Calculated properties

PBE0-D3(BJ)//ωB97X-D3(BJ) predicts that the product complex of the gas-phase protolysis Al(N(CH3)2)3 + PH3 → Al(N(CH3)2)2(PH2) + HN(CH3)2 (singlet) (remark: not checked against measurements) has an enthalpy at 298 K relative to the separated reactants of -81.7 kJ/mol. DD-PBE0 on HSE06 geometries gives rhodium at the zirconium position (RhZr) in monoclinic ZrO₂ (space group P2₁/c) (charge +1, spin 1, about C1 symmetry, nucleus: Zr with 7 O at 2.03 to 2.32 Å, 3.45 Å from the atom with the most spin) (remark: hardly checked against measurements for such a metal; the isotropic part is numerically unsure by about 3 MHz; the isotropic part lacks core polarization) an isotropic ⁹¹Zr hyperfine coupling a of -3.97 MHz. DD-r2SCAN predicts that a complex of sulfur at the oxygen position and tungsten at the hafnium position (SO–WHf) in monoclinic HfO₂ (ground-state configuration in each charge state) (remark: the supercell may bias an open shell's anisotropy; not checked against measurements) has a lowest principal value of the elastic dipole (positive if it expands the crystal) (charge +1, Fermi level at the valence band top) of 5.3 eV, a middle principal value of the elastic dipole (positive if it expands the crystal) (charge +1, Fermi level at the valence band top) of 12.3 eV and a highest principal value of the elastic dipole (positive if it expands the crystal) (charge +1, Fermi level at the valence band top) of 22.6 eV. binary-encounter-Bethe (BEB) theory on G0W0 levels//ωB97X-D3(BJ) predicts that gaseous ZrCl3(NH2) (name: amidotrichlorozirconium) (remark: not checked against measurements) has a total electron-impact ionization cross section at 12 eV of 0.163 Å², a total electron-impact ionization cross section at 15 eV of 2.52 Å², a total electron-impact ionization cross section at 20 eV of 6.79 Å², a total electron-impact ionization cross section at 30 eV of 12.2 Å², a total electron-impact ionization cross section at 50 eV of 16.4 Å² and a total electron-impact ionization cross section at 70 eV of 17.2 Å². ωB97M(2) with measured sublimation enthalpies and rev-vdW-DF2's formation energy of the solid predicts that the reaction Ti(CH3CH(CH3)O)4(g) + 1/2 [AlI3]2(g) + 3/2 H2(g) → TiAl(s) + 2 CH3CH(CH3)OH(g) + 2 CH3C(CH3)O(g) + 3 HI(g) (remark: the same calculation in ωB97M-V missed its lab check) has a reaction enthalpy at 298 K of 7.81 eV. B3LYP-D4/C-PCM with no outer waters predicts that [TiCl(OH)₂(H₂O)₃] in aqueous solution (S = 1/2 state in an octahedral environment) has a O-H bond length of the most positive H of 0.971 Å, a zero-point energy of 259.7 kJ/mol and a coordination number of Ti of 6. r2SCAN+rVV10 gives an α-In2Se3-type monolayer of Ga2Se2Te (Se-Ga-Te-Ga-Se from the bottom) (lowest form kept from a search in a 1×2 cell, on the polar form's lattice, space group P21) (remark: not checked against measurements; rough, as the gap is nearly or fully closed; the gap closes away from the polar form, so it's sensitive to the k-mesh; the polar form is unstable; only roughly relaxed, and may have returned to the polar or another known form) an energy relative to the polar form of -152.00 meV per 5-atom cell. transition-state theory with Eckart tunneling on r2SCAN-D4//ωB97X-D3(BJ) gives the gas-phase reaction HfCpCl3 + cyclo[OSiH2OSiH2OSiH2OSiH2] → Hf(OSiH2OSiH2OSiH2OSiH2(cyclo[CHCHCHCHCH]))Cl3 (second reactant: a molecular model of a siloxane ring of four Si; surface modeled: silica) (remark: not checked against measurements; another of the model's groups binds in the highest saddle, which may lie too low) a log10 of the rate constant in cm³ molecule⁻¹ s⁻¹ (100 °C, high-pressure limit) of -39.2, a log10 of the rate constant in cm³ molecule⁻¹ s⁻¹ (200 °C, high-pressure limit) of -34.5, a log10 of the rate constant in cm³ molecule⁻¹ s⁻¹ (300 °C, high-pressure limit) of -31.4 and a log10 of the rate constant in cm³ molecule⁻¹ s⁻¹ (400 °C, high-pressure limit) of -29.1. harmonic transition-state theory on RPBE//rev-vdW-DF2 gives the reaction Si2H6* → 2 SiH3* on Ni-terminated δ-Ni2Si(100) (axes b < a < c) precovered with 13.4 Si per nm² (1.05 nm² cell) a log10 of the reaction probability per collision from the gas (300 °C) of -15.8. r2SCAN gives N interstitial at the perfect screw (0°) dislocation in Ge (space group Fd3̄m) (Burgers vector 1/2⟨110⟩, line along ⟨110⟩, core structure: glide set, reconstructed with a double period, one defect per 16.1 Å of line) a distance from N to its nearest atom (in the bulk, charge -1) of 1.78 Å and a Löwdin charge of N (in the bulk, charge -1) of -0.87 e. rev-vdW-DF2//r2SCAN+rVV10 gives the reaction HCl(g) → Cl(surface) + 1/2 H2(g) on Cl/Co(0001) with 1.6 Cl atoms nm⁻² adsorbed on the originally clean surface (simulation cell with a 0.63 nm² cross-section parallel to the surface) (remark: r2SCAN+rVV10 missed its lab check) a mean reaction energy (from zero up to this coverage) of -1.50 eV. r2SCAN predicts that an O atom (bonded to 3 In; 3.65 Å from the defect) at an O vacancy (charge 0; the missing O was bonded to 2 In and 1 Ga; nearest metals In at 1.7 Å, Ga at 1.9 Å, In at 2.4 Å, In at 3.4 Å and In at 3.4 Å) in amorphous ternary oxide containing indium and gallium in a mole ratio of 2 to 1 (remark: such values missed their lab check; a learned potential made the glass; it may ionize in a larger cell) has a quadrupole coupling C_Q of ¹⁷O of 5.35 MHz and a field-gradient asymmetry η of 0.61. harmonic transition-state theory on rev-vdW-DF2 predicts that the surface reaction Al(CH₃)₃F(ads) + PtF₅(ads) → Al(CH₃)₂F(ads) + Pt(CH₃)F₅(ads) on Pt(111) (remark: this method missed its lab check on barriers; a bond is so stretched that an adsorbate may be little more than its pieces; a lower minimum lies just before the saddle; only an estimate, as no saddle converged) has a log10 of the forward rate constant in s⁻¹ (200 °C, per site at unit coverages) of 1.7, a log10 of the forward rate constant in s⁻¹ (300 °C, per site at unit coverages) of 3.6 and a log10 of the forward rate constant in s⁻¹ (400 °C, per site at unit coverages) of 4.9. r2SCAN predicts that an O atom (bonded to 1 Ga and 2 Zn; 3.49 Å from the defect) at an O vacancy (charge 0; the missing O was bonded to 4 Zn; nearest metals Zn at 1.8 Å, Zn at 1.8 Å, Zn at 1.9 Å, Zn at 3.0 Å and Ga at 3.3 Å) in amorphous ternary oxide containing gallium and zinc in a mole ratio of 1 to 1 (remark: not checked against measurements; a learned potential made the glass; with the core hole its sign may differ) has an initial-state O 1s binding-energy shift (relative to its element's mean in the defect-free film) of -0.39 eV and an initial-state O 1s binding-energy shift (relative to the same atom without the defect) of -0.14 eV. HSE06 gives lanthanum at the hafnium position (LaHf) in HfSiO₄ (space group I4₁/amd) (charge 0, spin 1/2, about C1 symmetry, nucleus: Si with 4 O at 1.59 to 1.65 Å, 1.65 Å from the atom with the most spin) (remark: the defect's images may have set the spin's place; the isotropic part lacks core polarization) a principal ²⁹Si hyperfine value (smallest in size) of 23.2 MHz, a principal ²⁹Si hyperfine value (middle in size) of 25.6 MHz and a principal ²⁹Si hyperfine value (largest in size) of 26.4 MHz. rev-vdW-DF2 gives the reaction SiHBr* → SiBr* + H* on Si-terminated ZrSi2(021) (axes c < a < b) a Si-H distance in the transition state (breaking bond) of 2.04 Å, a magnitude of the transition state's imaginary frequency (rigid slab) of 751 cm-1, a net Bader charge on the adsorbate in the transition state of -0.59 e and a zero-point correction to the forward barrier of -0.08 eV. RPBE-D3//r2SCAN+rVV10 predicts that MoCl₅/Si(100)-(2×1)-F (one F bonded to each dimer atom) (coverage 0.85 per nm², reacted: split into MoCl4 (on Si) and Cl (on Si), 1 Mo-Cl bond opened) (remark: not checked against measurements; other products may be lower) has a reactive adsorption energy from the gas (negative if exothermic) of -0.37 eV. r2SCAN+rVV10 predicts that a bilayer of MoSiGeN4 (N-Ge-N-Mo-N-Si-N from the bottom) on MoSi2N4 in AbBcBbA BaAcAaB stacking (stacking sequence read from the bottom up, capital letters denote anions, lattice-matched by strain) (remark: not checked against measurements) has a valence band maximum relative to the vacuum above (at Γ) of -4.735 eV, a share of the valence band maximum on layer 1 from the bottom of 98 %, a share of the valence band maximum on layer 2 from the bottom of 2 %, a conduction band minimum relative to the vacuum above (at K) of -3.679 eV, a share of the conduction band minimum on layer 1 from the bottom of 0.00 % and a share of the conduction band minimum on layer 2 from the bottom of 100 %. r2SCAN gives a complex of boron at the magnesium position and scandium at the magnesium position (BMg–ScMg) in MgO (space group Fm3̄m) (charge +1, Cs symmetry, local vibrational mode: the 3rd highest of 3) (remark: its lab check passed, but had no case like this) an isotope shift of the harmonic wavenumber (¹⁰B in place of ¹¹B at the defect's B) of 21.3 cm-1 and an isotope shift of the harmonic wavenumber (¹⁸O in place of ¹⁶O at an O 1.55 Å from the defect's B) of -4.1 cm-1. HSE06 gives the P-on-Se substitutional defect in suspended monolayer 2H-WSe₂ subjected to 2% equibiaxial tension (remark: a lower bound, as the guest's own compounds aren't counted; not checked against measurements) a formation energy when neutral (W-rich, with P from black P) of 0.56 eV and a formation energy when neutral (Se-rich, with P from black P) of 1.51 eV. r2SCAN+rVV10 gives tetragonal (P42/nmc) Hf₀.₂₅Zr₀.₇₅O₂:Mg with Mg at a cation-site fraction of 3.12% and compensating V_O at an O-site fraction of 1.56% (no applied stress, one SQS realization with cell contents Zr₂₄Hf₇MgO₆₃) a mean Bader charge of Mg of 1.77 e, a mean Bader charge of Zr of 2.70 e, a mean Bader charge of Hf of 2.74 e and a mean Bader charge of O of -1.36 e. r2SCAN gives a complex of beryllium at the aluminum position and silicon at the aluminum position (BeAl–SiAl) in wurtzite AlN (space group P6₃mc) (ground-state configuration in each charge state) (remark: not checked against measurements) a relaxation volume (charge +1, Fermi level at the valence band top) of -5.0 Å³, a relaxation volume (charge +1, Fermi level at the conduction band bottom) of 1.8 Å³, a slope of the formation energy with tensile biaxial strain in the (001) plane (charge +1, Fermi level at the valence band top) of 235 meV/% and a slope of the formation energy with tensile strain under uniaxial stress along [100] (charge +1, Fermi level at the valence band top) of 84 meV/%. a mean-field microkinetic model on optB88-vdW//rev-vdW-DF2 (worse than guessing on published processes) predicts that thermal ALD of IrAl on Al/Ir-terminated IrAl(110) from Ir(CH2CHCH2)(CO)3, then Al(C2H5)3 (doses: 10 Pa for 2 s then 100 Pa for 10 s, with 5 s purges) (remark: this model missed its lab check; growth from the precursor alone may be false; the model has no sink for the precursor's carbon, so any that stays limits growth; no growth of IrAl, with solid C favoured; that may be false, as this functional puts deposition too far uphill) has a net Al growth per cycle (200 °C) of 0.012 atoms/nm² and a net Ir growth per cycle (200 °C) of 0.00 atoms/nm². harmonic transition-state theory on r2SCAN+rVV10//rev-vdW-DF2 gives the reaction SiH3CH3* → CH3* + SiH3* on Si-terminated tetragonal WSi2(112) precovered with 6.4 Br per nm² (1.24 nm² cell) (remark: the same calculation in rev-vdW-DF2 missed its lab check on clean surfaces' barriers; the surface itself rearranges; the layer has a lower arrangement that the search missed; the layer rearranges into a higher form than its reference, and a lower one may exist; only an estimate, as no saddle converged) a log10 of the forward rate constant in s⁻¹ (200 °C) of -18.3, a log10 of the forward rate constant in s⁻¹ (300 °C) of -13.4 and a log10 of the forward rate constant in s⁻¹ (400 °C) of -9.9.